Computed values

## CaSnGeO5 [P-1]
r²SCAN results
volume per atom: 12.8 Å3/atom